Formula; Symmetry; Method; Bulk modulus B0 [GPa]
BCo8Mn2Ru10; R-3m; r2SCAN; 230
GaRu3; C2/m; LDA; 292
Hf10N20Y9; P-1; r2SCAN; 207
La3Ge2; R-3; r2SCAN; 52
Ba3IrO6; P21/c; r2SCAN; 96
Ac2TiO5; Pna21; r2SCAN; 99
Ti3PbC2; P63/mmc; r2SCAN; 157
BiNi2Th2; P4/mbm; r2SCAN; 100
AlF4In; C2/c; r2SCAN; 46
F6RbSb; R-3; r2SCAN; 18
Ga2GeN4Zn; P-42m; r2SCAN; 194
Sc3Fe5Co; P-3m1; r2SCAN; 130